Calculated properties

crystal	space group	case	theory	remark	theoretical band gap [eV]
Rh2Cu3	I4/mmm	at 16 GPa	HISS	doubtful: it relaxed to a cell whose proportions differ from the given one's by over 8%	0.00